Simulation summary

compound, symmetry, method, calculated smallest direct gap [eV]
monoclinic MoLa3S6, No. 14, r2SCAN+rVV10, 1.00
TlPd2TiO5, P3m1, r2SCAN, 0.22